With G₀W₀@r²SCAN (with r²SCAN's spin-orbit coupling added), we obtain for LuOBr (P4/nmm) a calculated direct bandgap E_g,dir (G0W0 with SOC) of 6.49 eV and a calculated minimum direct gap minus fundamental gap from G0W0 with spin-orbit coupling of 0.11 eV.

With G₀W₀@r²SCAN (with r²SCAN's spin-orbit coupling added), we obtain for CsHfLiO3 (Cmcm) a calculated direct bandgap E_g,dir (G0W0 with SOC) of 6.99 eV and a calculated minimum direct gap minus fundamental gap from G0W0 with spin-orbit coupling of 0.09 eV.

With G₀W₀@r²SCAN, we obtain for Al3F12H6NaO2 (P63/mmc) a calculated direct bandgap E_g,dir (G0W0 with SOC) of 12.76 eV and a calculated minimum direct gap minus fundamental gap from G0W0 with spin-orbit coupling of 0.00 eV.

Calculations on AgHgTe2Tl (Cmc21) with G₀W₀@r²SCAN (with r²SCAN's spin-orbit coupling added) yield a calculated direct bandgap E_g,dir (G0W0 with SOC) of 1.65 eV and a calculated minimum direct gap minus fundamental gap from G0W0 with spin-orbit coupling of 0.32 eV.

Calculations on BaBi2O6 (P-31m) with G₀W₀@r²SCAN (with r²SCAN's spin-orbit coupling added) yield a calculated direct bandgap E_g,dir (G0W0 with SOC) of 3.28 eV and a calculated minimum direct gap minus fundamental gap from G0W0 with spin-orbit coupling of 0.06 eV.

Calculations on BiAu3I6 (P312) with G₀W₀@r²SCAN (with r²SCAN's spin-orbit coupling added) yield a calculated direct bandgap E_g,dir (G0W0 with SOC) of 2.15 eV and a calculated minimum direct gap minus fundamental gap from G0W0 with spin-orbit coupling of 0.03 eV.

Calculations on BiCdIO2 (I4mm) with G₀W₀@r²SCAN (with r²SCAN's spin-orbit coupling added) yield a calculated direct bandgap E_g,dir (G0W0 with SOC) of 2.65 eV and a calculated minimum direct gap minus fundamental gap from G0W0 with spin-orbit coupling of 0.02 eV.

With G₀W₀@r²SCAN (with r²SCAN's spin-orbit coupling added), we obtain for AgKTe (P63/mmc) a calculated direct bandgap E_g,dir (G0W0 with SOC) of 1.49 eV and a calculated minimum direct gap minus fundamental gap from G0W0 with spin-orbit coupling of 0.00 eV.

Calculations on Se4TeTl2 (C2/m) with G₀W₀@r²SCAN (with r²SCAN's spin-orbit coupling added) yield a calculated direct bandgap E_g,dir (G0W0 with SOC) of 1.06 eV and a calculated minimum direct gap minus fundamental gap from G0W0 with spin-orbit coupling of 0.11 eV.

Calculations on O6SbScSr2 (R-3) with G₀W₀@r²SCAN (with r²SCAN's spin-orbit coupling added) yield a calculated direct bandgap E_g,dir (G0W0 with SOC) of 6.64 eV and a calculated minimum direct gap minus fundamental gap from G0W0 with spin-orbit coupling of 0.05 eV.

Calculations on potassium octahydrotriborate (Cmcm) with G₀W₀@r²SCAN yield a calculated direct bandgap E_g,dir (G0W0 with SOC) of 9.16 eV and a calculated minimum direct gap minus fundamental gap from G0W0 with spin-orbit coupling of 0.13 eV.

Calculations on B3HO5 (P21) with G₀W₀@r²SCAN yield a calculated direct bandgap E_g,dir (G0W0 with SOC) of 11.08 eV and a calculated minimum direct gap minus fundamental gap from G0W0 with spin-orbit coupling of 0.14 eV.

Calculations on BaCl6Pb2 (P-62m) with G₀W₀@r²SCAN (with r²SCAN's spin-orbit coupling added) yield a calculated direct bandgap E_g,dir (G0W0 with SOC) of 4.63 eV and a calculated minimum direct gap minus fundamental gap from G0W0 with spin-orbit coupling of 0.10 eV.

Calculations on Bi3F2KO4 (Cm) with G₀W₀@r²SCAN (with r²SCAN's spin-orbit coupling added) yield a calculated direct bandgap E_g,dir (G0W0 with SOC) of 3.93 eV and a calculated minimum direct gap minus fundamental gap from G0W0 with spin-orbit coupling of 0.37 eV.

Calculations on OsSSb (P21/c) with G₀W₀@r²SCAN (with r²SCAN's spin-orbit coupling added) yield a calculated direct bandgap E_g,dir (G0W0 with SOC) of 1.59 eV and a calculated minimum direct gap minus fundamental gap from G0W0 with spin-orbit coupling of 0.09 eV.

With G₀W₀@r²SCAN (with r²SCAN's spin-orbit coupling added), we obtain for BiBrO2Sr (Cmcm) a calculated direct bandgap E_g,dir (G0W0 with SOC) of 4.80 eV and a calculated minimum direct gap minus fundamental gap from G0W0 with spin-orbit coupling of 0.07 eV.

With G₀W₀@r²SCAN (with r²SCAN's spin-orbit coupling added), we obtain for Bi2F7Rb (Cmmm) a calculated direct bandgap E_g,dir (G0W0 with SOC) of 5.57 eV and a calculated minimum direct gap minus fundamental gap from G0W0 with spin-orbit coupling of 0.03 eV.

With G₀W₀@r²SCAN (with r²SCAN's spin-orbit coupling added), we obtain for BaCaH5Ir (P4/nmm) a calculated direct bandgap E_g,dir (G0W0 with SOC) of 1.26 eV and a calculated minimum direct gap minus fundamental gap from G0W0 with spin-orbit coupling of 0.00 eV.

With G₀W₀@r²SCAN (with r²SCAN's spin-orbit coupling added), we obtain for Ra3As2S8 (C2/c) a calculated direct bandgap E_g,dir (G0W0 with SOC) of 3.15 eV and a calculated minimum direct gap minus fundamental gap from G0W0 with spin-orbit coupling of 0.00 eV.

With G₀W₀@r²SCAN (with r²SCAN's spin-orbit coupling added), we obtain for Rb2LiTaO4 (Cmc21) a calculated direct bandgap E_g,dir (G0W0 with SOC) of 6.55 eV and a calculated minimum direct gap minus fundamental gap from G0W0 with spin-orbit coupling of 0.05 eV.